Calculated properties

crystal & symmetry & system & method & result \\
\hline
Mo$_2$TaS$_3$Se$_3$ & Cm & Ta$_{Mo}$[0] center (next to 1 S and 5 Se), 27-atom supercell & r2SCAN+SOC & density of electronic states g(E) within roughly 0.4 eV on either side of the Fermi level 0.402 states/eV per atom \\
Pd$_4$SrSi$_4$ & I4/m & - & DFT-PBEsol & mean atomic volume 17.5 Å³/atom \\